Calculated properties

Calculations on Co₄ZrHf₅Sc₄ in No. 1 with r²SCAN yield a density of states within about 0.4 eV of the Fermi level of 1.053 states/eV per atom and an energy of mixing from Sc2Zr3Co2 and Sc2Hf3Co2 in the C2/m structure of 1.191 meV/atom.
With GGA-PBEsol, we obtain for GaAl₄P₂As₃ in No. 8 a formation energy of -0.46 eV/atom.
Calculations on the (010) surface of MoRuNi in P21/m (4.2 Å film) with r²SCAN yield a mean distance to the nearest neighbour of 2.433 Å, a distance between the film's outermost nuclei of 1.987 Å and a shortest distance between two atoms of 2.428 Å.
Calculations on neutral antisite La on the Y sublattice in AlGaYLa in No. 216 (supercell size: 32 atoms, reference: pure elements) with MS0 (remark: doubtful: it includes the strain energy of another functional's geometry) yield a formation energy of 0.24 eV.
Calculations on neutral antisite P on the Mn sublattice in Ni₅MnP in No. 123 (supercell of 28 atoms) with PBEsol+DMFT yield a largest lasting moment of a d shell in the paramagnet of 3.792 μB and a largest instantaneous moment of a d shell of 3.909 μB.
Calculations on a (110)-oriented surface of Pd₂PtFe₃ in No. 47 (8.7 Å thick) with BEEF-vdW (remark: doubtful: it includes the strain energy of another functional's geometry) yield a surface energy of 1.70 J/m2.
With SevenNet-l3i5 (machine-learned potential), we obtain for a Ni dopant on a Co site in ZnCo₂Zr in No. 225 (1-in-16 replacement) a substitution energy of -0.20 eV.
Calculations on Bi substituting for Sn in MgSnF6 in R-3 (1 in 4) with LAK (remark: doubtful: differences from other cells or methods may come from unequal k-meshes, smearings or other settings) yield a largest spin moment on one atom of 0.212 μB.
Calculations on Ir8Co in I4/mmm with GGA-PBEsol yield a density of states within about 0.4 eV of the Fermi level of 1.035 states/eV per atom.
With HSE, we obtain for an Al dopant on a Ge site (next to 1 Si and 3 Sn) in Sn₇Ge₂Si₅ in No. 160 (1-in-6 replacement) a substitution energy of 0.45 eV.
With HSEsol, we obtain for Co5Ga4Al in P4/mmm a density of states within about 0.2 eV of the Fermi level of 0.255 states/eV per atom.
With rMS-RPBEl, we obtain for GaCoRuZr in No. 216 a density of states within about 0.4 eV of the Fermi level of 0.217 states/eV per atom.
Calculations on a (112̄0)-oriented surface of Sc₂MgN in No. 194 (4.8 Å thick) with r²SCAN yield a work function of 3.23 eV.
Calculations on a (001)-oriented surface of BiIn₄ in No. 12 (5.5 Å thick) with r²SCAN yield a work function of 3.85 eV.
Calculations on CuPd₂Pt₃ in No. 164 with EAM (force field) yield a shear modulus (Hill average) of 61.92 GPa, a Young's modulus (Hill average) of 171.1 GPa, an elastic constant C11 of 362.7 GPa, an elastic constant C12 of 212.5 GPa, an elastic constant C13 of 181.2 GPa and an elastic constant C33 of 310.8 GPa.
Calculations on a (101̄0)-oriented surface of KBiS₂ (potassium bismuth disulfide) in No. 164 (10.5 Å thick) with GGA-PBEsol yield an electron affinity of 3.48 eV.
Calculations on a Mg dopant on an In site in InPd₆Cr in No. 47 (1-in-4 replacement) with GGA-PBEsol yield a lattice constant a of 3.895 Å, a lattice constant b of 3.901 Å, a lattice constant c of 7.790 Å, a mean distance from the doped site to its 12 nearest neighbours of 2.785 Å and a change in volume per atom of -0.636 %.
Calculations on neutral antisite Ir on the Cu sublattice in Al₂CuIr in No. 225 (supercell of 32 atoms) with r²SCAN yield a density of states within about 0.4 eV of the Fermi level of 0.310 states/eV per atom.
Calculations on the (11-20) surface of BaRh2Sb in R-3m (9.0 Å film) with r²SCAN yield a surface energy of 0.99 J/m2.
Calculations on a (112̄0)-oriented surface of Cu₅Co₂ in No. 166 (3.7 Å thick) with r²SCAN yield a net magnetic moment of 0.55 μB/atom.
Calculations on a 2D slab of NbTe₂ (niobium(IV) telluride) in No. 187 (1L) with HSE06+D3(BJ) (remark: doubtful: it includes the strain energy of another functional's geometry) yield a formation energy of -0.29 eV/atom.
With N12, we obtain for a (110)-oriented surface of inverse Heusler GaCoMn₂ (4.0 Å thick) a work function of 3.99 eV.
Calculations on PuLaBr₆ in No. 147 with GGA-PBEsol yield a largest spin moment on one atom of 5.026 μB and an energy of mixing from PuBr3 and LaBr3 in the P63/m structure of 10.68 meV/atom.
With r²SCAN, we obtain for In₂AlCu₃Y₃ in No. 38 (remark: doubtful: the reference from which the result counts may be unsound) an energy of mixing from YCuIn and YCuAl in the P-62m structure of 1.746 meV/atom.
Calculations on a (101̄0)-oriented surface of HgCd₂O₃ in No. 166 (3.9 Å thick) with r2SCAN+D4 yield a surface energy of 1.25 J/m2.
Calculations on neutral interstitial Ga in GaB₄P₅ in No. 160 (supercell of 40 atoms) with r²SCAN yield a largest shift of a host atom of 1.422 Å.
Calculations on TiHfS₂Se₂ in No. 12 with rVV10 yield a bulk modulus of 38 GPa.
Calculations on GdDyV2O8 in I-4m2 with PBEsol+SOC yield a net magnetic moment of 0.99 μB/atom.
Calculations on Ga₃InAs₃Sb in No. 38 with GAM yield a theoretical gap between filled and empty levels of 0.066 eV.
With DFT-LDA, we obtain for the (100) surface of HfTiCu3 in P4/nmm (4.8 Å film) a density of states within about 0.2 eV of the Fermi level of 0.997 states/eV per atom.
With r2SCAN+SOC, we obtain for a (111)-oriented surface of Po (polonium) in No. 221 (11.4 Å thick) a work function of 4.71 eV.
With r2SCAN+rVV10, we obtain for a 2D slab of 1T-chromium ditelluride (1L) a net magnetic moment of 0.84 μB/atom.